With mBEEF, we obtain for Mn2Pt3Al intermetallic (space group P4mm, tetragonal) an average DOS within approximately ±0.2 eV of the Fermi level of 0.557 states/eV per atom, a near-E_F spin polarization of 14.15 % and a maximum spin magnetic moment on a single atom of 3.923 Bohr magnetons.
Calculations on CoPS3 (space group C2/m, monoclinic) with LDA yield an average DOS within approximately ±0.2 eV of the Fermi level of 0.549 states/eV per atom.